{"formula": "antiperovskite La3InO", "sg": "Pm-3m", "case": "at 1 GPa", "xc": "r2SCAN meta-GGA", "density of states within about 0.2 eV of the Fermi level [states/eV per atom]": 0.579}